compound, symmetry, system, method, CBM depth below vacuum [eV]
Na2ReI3Br3, -, sheet, GGA-PBE, 5.06
Ga4AlAs5, I-4, "(100) surface, 13.5 Å film", GGA-PBEsol, 4.11